Computed values

Calculations on Y4HfZrN6 [C2/m, monoclinic] with PET-MAD-S 1.6 (machine-learned potential) (remark: without LO-TO splitting) yield a highest optical phonon frequency at Γ of 559 cm-1.

With PBEsol, we obtain for OsN2 [Pnnm] (remark: without LO-TO splitting) a highest optical phonon frequency at Γ of 854 cm-1.

With MACE-MPA-0 (machine-learned potential), we obtain for SrCaHf2O6 [Imm2, orthorhombic] (remark: without LO-TO splitting) a highest optical phonon frequency at Γ of 776 cm-1.

With PBEsol, we obtain for Zr6CuSi2 [P-62m, hexagonal] (remark: without LO-TO splitting) a highest optical phonon frequency at Γ of 319 cm-1.